First-principles data

GGA-PBEsol predicts that L21 AlCo2Mn (+1.6% (110) biaxial strain) has a mean atomic volume of 11 Å³ per atom.
r2SCAN+SOC predicts that YLi3As2 [P-3m1, trigonal] (fixed Li3AcAs2 cell) has a directionally averaged hole effective mass (harmonic mean) of 0.301 m₀.
LDA predicts that ScCuSeTe [R3m, rhombohedral] has a formation energy from the elements of -0.7 eV/atom.
r²SCAN predicts that NbSeSH [R3m, rhombohedral] has an electron effective mass of 0.67 m₀.
GGA-PBEsol gives In2AgCl7 [R-3m, rhombohedral] a formation energy from the elements of -0.7 eV/atom.
As measured, unstrained ZnSe (F-43m) has a band gap of 2.82 eV. HSE predicts that ZnSe [R3m, rhombohedral] (under biaxial strain of +1.5% in the (0001) plane, other dimensions fixed) has a calculated E_gap of 2.2 eV.
GGA-PBEsol gives NbAu6Ag [C2/m] (-3.6% uniaxial strain along [001]) a mean atomic volume of 17 Å³ per atom.
HSE gives HgCd4Se5 [I-4, tetragonal] a calculated min. direct gap of 1.142 eV and a directionally averaged hole effective mass (harmonic mean) of 0.221 m₀.